Task: estimate the r2SCAN molecular dynamics result for a recoiling C atom in SiC (P63mc) (4H polytype, on one of the polytype's inequivalent sites, bonded to 4 Si, 192-atom cell at 0 K, kicked about 3° off [11-20], 36° from pointing at a bonded neighbour, on a line that passes 0.2 Å from the C atom 3.1 Å ahead, one trajectory after a recoil of 20.6 eV).
Answer: potential energy relative to the perfect crystal at 2.47 fs 2.62 eV, potential energy relative to the perfect crystal at 3.72 fs 5.68 eV, potential energy relative to the perfect crystal at 5.03 fs 8.51 eV, potential energy relative to the perfect crystal at 7.22 fs 8.80 eV, potential energy relative to the perfect crystal at 10.72 fs 9.21 eV and potential energy relative to the perfect crystal at 16.62 fs 14.47 eV

Q: What does PBEsol give for perovskite SrTiO3 with 1 La for Sr and 1 Al for Ti in 4 formula units (lowest arrangement found, (110) film at +2% biaxial strain, space group P1) (remark: not checked against measurements; for one orientation of the dopants)?
A: The E(strained) − E(stress-free) is 44.4 meV per formula unit and the mean biaxial stress (negative if compressive) is 6.4 GPa.

Task: estimate the B2GP-PLYP-D3(BJ)//ωB97X-D3(BJ) result for S atom elimination from SeS<sub>2</sub> upon gas-phase electron capture to leave the SeS⁻ anion (remark: not checked against measurements).
Answer: thermodynamic threshold energy at 0 K 0.32 eV

Q: What does rev-vdW-DF2//r2SCAN+rVV10 give for the etch step (*Si)GeHF2 + HF(g) → *SiH + GeHF3(g) (HF breaking the last Ge-Si back bond) on H-terminated Si(111) (one H per surface Si atom) (simulation cell of 1.15 nm²) (remark: r2SCAN+rVV10 missed its lab check on barriers)?
A: The E<sub>act</sub> (adsorbed reactants → TS) is 1.79 eV, the barrier height relative to the separated reactants is 1.45 eV and the reverse activation energy relative to the adsorbed products is 1.59 eV.

Q: What does harmonic transition-state theory on rev-vdW-DF2 give for the bimolecular surface reaction of RuCl4 and Si(CH3)3 adsorbates to RuCl3 and SiCl(CH3)3 adsorbates on the (0001) face of ruthenium (remark: this method missed its lab check on barriers; close to its periodic image, so may depend on the cell's size; the barrier may be too low, as DFT didn't follow the whole path; only an estimate, as no saddle converged)?
A: The log10 of the forward rate constant in s⁻¹ at 200 °C, per site at unit coverages is -10.5, the log10 of the forward rate constant in s⁻¹ at 300 °C, per site at unit coverages is -5.8, the log10 of the forward rate constant in s⁻¹ at 400 °C, per site at unit coverages is -2.5 and the log10(k<sub>rev</sub>/s⁻¹) at 300 °C, per site at unit coverages is 2.1.

Task: estimate the r2SCAN result for an O atom (bonded to 1 In, 1 Ga and 1 Zn; 3.12 Å from the defect) at an O vacancy (charge 0; the missing O was bonded to 3 In; nearest metals In at 1.9 Å, In at 2.0 Å, In at 2.1 Å, Zn at 2.9 Å and Ga at 3.4 Å) in amorphous InGaZnO4 (cooled at 3 K/ps) (remark: not checked against measurements; a learned potential made the glass; with the core hole its sign may differ).
Answer: initial-state chemical shift of the O 1s binding energy from its mean in the defect-free film -0.09 eV and defect-induced initial-state shift in the O 1s binding energy of the same atom 0.27 eV

Q: What does r2SCAN give for Si on the O site in monoclinic zirconium(IV) oxide (Wyckoff position 4e, coordinated by 3 Zr and 1 O at an average distance of 2.21 Å) (remark: this charge state isn't settled)?
A: The Bader charge of the Si atom in charge state -4 is -1.42 e.

Q: What does r2SCAN give for an O atom (bonded to 2 In and 2 Zn; 3.01 Å from the defect) at an O vacancy holding two H (charge 0; as two H on metals; the missing O was bonded to 1 In and 3 Zn; nearest metals Zn at 2.1 Å, Zn at 2.1 Å, Zn at 2.3 Å, In at 2.3 Å and Zn at 3.2 Å) in amorphous indium-zinc oxide (1:3 In:Zn) (remark: such values missed their lab check; a learned potential made the glass)?
A: The NQCC C_Q for ¹⁷O is 3.62 MHz and the EFG asymmetry parameter η is 0.35.